{"formula": "Ti₅ZnSb₃ (titanium zinc antimonide)", "sg": "P6₃/mcm, no. 193", "xc": "r2SCAN+rVV10", "bulk modulus [GPa]": 129}
{"formula": "intermetallic MgTiPt₂", "sg": "Pmmn, no. 59", "xc": "r2SCAN meta-GGA", "volume [Å³ per atom]": 15.5}
{"formula": "Sn₂InTe₂I", "sg": "Cmcm, no. 63", "xc": "HSE06 hybrid DFT", "calculated least direct gap [eV]": 0.31}
{"formula": "CdAgBa₃S₃F₃", "sg": "Pmmn, no. 59", "xc": "r2SCAN meta-GGA", "density [g/cm³]": 5.26, "energy above competing phases [meV/atom]": 12, "cohesive energy [eV/atom]": 4.51}
{"formula": "Zn₅Se₄F₂", "sg": "I4₁/amd, no. 141", "xc": "r2SCAN+rVV10", "density [g/cm³]": 5.16, "energy above competing phases [meV/atom]": 29, "cohesive energy [eV/atom]": 3.20}
{"formula": "intermetallic HfRe", "sg": "Pm3̄m, no. 221", "case": "(111) face", "xc": "r2SCAN meta-GGA", "work function [eV]": 3.99}
{"formula": "Cs₃TlW₂S₈ (cesium thallium tungsten sulfide)", "sg": "Pc, no. 7", "xc": "r2SCAN+rVV10", "density [g/cm³]": 4.60, "energy above competing phases [meV/atom]": 0, "cohesive energy [eV/atom]": 4.35}
{"formula": "Al₂Si₂O₇", "sg": "P2₁/c, no. 14", "xc": "r2SCAN meta-GGA", "shear modulus [GPa]": 88, "Young's modulus [GPa]": 221}
{"formula": "NaMgP (sodium magnesium phosphide)", "sg": "P4/nmm, no. 129", "xc": "HSE06 hybrid DFT", "formation energy [eV per atom]": -0.71}
{"formula": "Zn₂BeWN₄ (zinc beryllium tungsten nitride)", "sg": "I4̄, no. 82", "xc": "DD-r2SCANH with spin-orbit coupling", "calculated band gap [eV]": 3.83}
{"formula": "RhTa₃Ge₂C", "sg": "Fd3̄m, no. 227", "xc": "DFT (PBEsol)", "formation energy [eV per atom]": -0.60}
{"formula": "Ga₂Y₄SiSb", "sg": "Cmcm, no. 63", "xc": "r2SCAN meta-GGA", "remark": "the magnetic order is undecided", "largest atomic moment [μB]": 0.11, "magnetisation [T]": 0.04, "size of the spin polarisation at Fermi level [%]": 8}